Simulation summary

crystal  space group  system  theory  distance from He to its nearest atom (at the core, charge 0) [Å]  Löwdin charge of He (at the core, charge 0) [e]  distance of its best site from the core's centre (charge 0) [Å]  excess Voronoi volume of its best site in the clean core (charge 0) [%]
cubic SiC  F4̄3m  interstitial helium at the 90° Shockley partial with an silicon core, Burgers vector 1/6⟨112⟩, line along ⟨110⟩, glide plane (111), core structure: glide set, with the double-period reconstruction, one defect per 12.3 Å of line  r2SCAN meta-GGA  2.11  0.09  1.6  5.3